compound, case, theory, remark, result
SiMe3(OH) adsorbed on amorphous Al2O3 with 7.2 OH per nm², "not dissociated, surface concentration 0.90E14 cm-2", r2SCAN+rVV10, "one small patch, and a learned potential made the glass; the surface is metastable, as it has a lower form", closest bonding distance of adsorbate O to surface Al 1.97 Å; largest change in Si–O bond distance upon adsorption 0.046 Å; largest change in Si–C bond distance upon adsorption -0.020 Å
H2O adsorbed on an aluminum-terminated γ-TiAl(110) slab, -, rev-vdW-DF2, -, "shortest interfacial O–Al bond, adsorbate O to surface Al 2.08 Å; adsorbate O–H bond length 0.98 Å"
Hdmap adsorbed on Al/Ni-terminated NiAl(110), Hdmap: 1-dimethylamino-2-propanol, rev-vdW-DF2, -, "shortest interfacial O–Al bond, adsorbate O to surface Al 1.98 Å; longest carbon-carbon bond length in the adsorbate 1.54 Å; adsorbate C–O bond length 1.46 Å; longest C–N bond in the adsorbed species 1.47 Å"